hafnium metal (P6_3/mmc, no. 194), Cl interstitial defect, p(HCl) = p(H2) = 1 bar, assuming no compound formation
functional: r2SCAN+rVV10 on rescaled r2SCAN geometries
remark: not checked against measurements
log₁₀ solubility of Cl (Cl/host atomic ratio) at 100 °C: -5.7
log₁₀ solubility of Cl (Cl/host atomic ratio) at 400 °C: -5.6
log₁₀ solubility of Cl (Cl/host atomic ratio) at 800 °C: -5.4

Ti2CN (I41/amd), interstitial Cl, Cl takes a site of C and pushes that atom out, under 1 bar each of HCl and H2, if no compound forms
functional: RPBE on rescaled r2SCAN geometries
remark: not checked against measurements; the lowest interstitial has a host atom off its site, which may take a high barrier to reach; in the undisturbed crystal it would dissolve less, bind to vacancies much more strongly and perhaps move faster; the small cell strains the interstitial, raising its energy
log₁₀ solubility of Cl (Cl/host atomic ratio) at 100 °C: -104.3
log₁₀ solubility of Cl (Cl/host atomic ratio) at 400 °C: -60.0
log₁₀ solubility of Cl (Cl/host atomic ratio) at 800 °C: -39.4

Mo2C (Pbcn), interstitial Cl, under 1 bar each of HCl and H2, if no compound forms
functional: r2SCAN
remark: not checked against measurements; the lowest interstitial has a host atom off its site, which may take a high barrier to reach; in the undisturbed crystal it would dissolve less, bind to vacancies more strongly and perhaps move faster
log₁₀ solubility of Cl (Cl/host atomic ratio) at 100 °C: -84.8
log₁₀ solubility of Cl (Cl/host atomic ratio) at 400 °C: -49.5
log₁₀ solubility of Cl (Cl/host atomic ratio) at 800 °C: -33.0

V2AlC (P63/mmc), interstitial Cl, under 1 bar each of HCl and H2, if no compound forms
functional: RPBE on rescaled r2SCAN geometries
remark: not checked against measurements
log₁₀ solubility of Cl (Cl/host atomic ratio) at 100 °C: -64.7
log₁₀ solubility of Cl (Cl/host atomic ratio) at 400 °C: -38.5
log₁₀ solubility of Cl (Cl/host atomic ratio) at 800 °C: -26.3

tungsten hemicarbide (P-31m, no. 162), Cl interstitial defect, 1 bar Cl2 atmosphere, in the absence of compound formation
functional: RPBE on rescaled r2SCAN geometries
remark: not checked against measurements
log₁₀ solubility of Cl (Cl/host atomic ratio) at 100 °C: -84.2
log₁₀ solubility of Cl (Cl/host atomic ratio) at 400 °C: -49.2
log₁₀ solubility of Cl (Cl/host atomic ratio) at 800 °C: -32.9

Ta2AlC (P6_3/mmc, no. 194), Cl interstitial defect, p(HCl) = p(H2) = 1 bar, assuming no compound formation
functional: PBEsol on rescaled r2SCAN geometries
remark: not checked against measurements
log₁₀ solubility of Cl (Cl/host atomic ratio) at 100 °C: -44.6
log₁₀ solubility of Cl (Cl/host atomic ratio) at 400 °C: -27.3
log₁₀ solubility of Cl (Cl/host atomic ratio) at 800 °C: -19.2

TiSi2 (Cmcm), interstitial Cl, under 1 bar each of HCl and H2, if no compound forms
functional: r2SCAN
remark: not checked against measurements
log₁₀ solubility of Cl (Cl/host atomic ratio) at 100 °C: -99.9
log₁₀ solubility of Cl (Cl/host atomic ratio) at 400 °C: -57.9
log₁₀ solubility of Cl (Cl/host atomic ratio) at 800 °C: -38.4

dinickel silicide (Pnma, no. 62), Cl interstitial defect, 1 bar Cl2 atmosphere, in the absence of compound formation
functional: r2SCAN+rVV10 on rescaled r2SCAN geometries
remark: not checked against measurements; the small cell strains the interstitial, raising its energy
log₁₀ solubility of Cl (Cl/host atomic ratio) at 100 °C: -85.6
log₁₀ solubility of Cl (Cl/host atomic ratio) at 400 °C: -49.7
log₁₀ solubility of Cl (Cl/host atomic ratio) at 800 °C: -33.0